DFT results

Task: estimate the optB88-vdW result for hexagonal MoS4W [P-6m2] (under biaxial strain of +2.25% in the (0001) plane).
Answer: cell volume per atom 19.1 A^3/atom

Q: What does CHGNet 0.3.0 (machine-learned potential) give for 2H-LiNbS2 [P63/mmc] (uniaxial [11-20] strain of -1.2%)?
A: The lowest ω_opt(Γ) (< 0 if imaginary) is 33.26 cm^-1.

Task: estimate the LAK result for rhombohedral BiLiO3 [R3c].
Answer: hole conductivity effective mass (directional harmonic mean) 1.991 m_0

Q: What does PBEsol give for tetragonal GaSeTeTl [P4/mbm]?
A: The calculated bandgap energy is 0.40 eV.